Compound & Symmetry & Method & Result \\
\hline
monoclinic Al1 Fr1 Se2 & C2/c, #15 & r2SCAN+rVV10 & average Bader charge of Fr 0.83 e; average Bader charge of Al 2.24 e; average Bader charge of Se -1.53 e \\
hexagonal C1 Ge3 Ta5 & P63/mcm, #193 & r2SCAN & distance between the nearest tantalum and carbon atoms 2.22 Å; distance between the nearest tantalum and germanium atoms 2.66 Å \\
rhombohedral C2 Na2 O6 Pb1 & R-3, #148 & r2SCAN & Vzz(C) 3.02 ×10²¹ V/m²; (Vxx − Vyy)/Vzz at the C site 0.00; Vzz(O) -12.5 ×10²¹ V/m²; (Vxx − Vyy)/Vzz at the O site 0.93; abs(CQ) for O 7.75 MHz; highest O NQR frequency 2.07 MHz \\
orthorhombic Bi1 In5 Sn2 & Pbam, #55 & r2SCAN & average volume of indium atoms by Bader partitioning 26.8 Å³; average volume of tin atoms by Bader partitioning 30.7 Å³; average volume of bismuth atoms by Bader partitioning 36.9 Å³ \\
hexagonal Ag2 In1 Y1 & P63/mmc, #194 & r2SCAN & avg. Im ε_inter for λ from 800 to 2500 nm 25 \\
VWPt14 & P4/mmm & r2SCAN & minimum Pt–Pt interatomic distance 2.73 Å; distance between the nearest vanadium and platinum atoms 2.73 Å; distance between the nearest tungsten and platinum atoms 2.73 Å \\
tetragonal Ga3 Nb4 Ta1 & I4/mcm, #140 & r2SCAN & Vzz(Ta) 12.0 ×10²¹ V/m²; (Vxx − Vyy)/Vzz at the Ta site 0.00; abs(CQ) for Ta 917 MHz; highest Ta NQR frequency 197 MHz; Vzz(Nb) -1.55 ×10²¹ V/m²; (Vxx − Vyy)/Vzz at the Nb site 0.66 \\
rhombohedral Ni4 Pt3 & R3, #146 & r2SCAN & worst-axis resistivity scaling figure of merit ρ0 × λ 8.84 ×10⁻¹⁶ Ω m²; transport spin polarization Pt 31 % \\